Compound, Symmetry, Case, Theory, Remark, Result
RhAl, Pm-3m, "dissolved Ca, rich limits set by the pure elements or spontaneous vacancies, ignoring other compounds", PBEsol on r2SCAN geometries, the same calculation in r2SCAN missed its lab check; this route is in doubt, "activation energy for Al-vacancy-mediated diffusion at equilibrium under Rh-rich conditions, referenced to the most stable site 2.09 eV; Q (V_Al mechanism, equilibrium, Al-rich, from the most stable site) 4.03 eV"
NbAl3, "I4/mmm, No. 139", "cadmium impurity atoms dissolved, rich limits set by the pure elements or spontaneous vacancies, ignoring other compounds", optB86b-vdW on r2SCAN geometries, the same calculation in r2SCAN missed its lab check, "activation energy for Al-vacancy-mediated diffusion at equilibrium under Nb-rich conditions, referenced to the most stable site 2.58 eV; Q (V_Al mechanism, equilibrium, Al-rich, from the most stable site) 3.14 eV"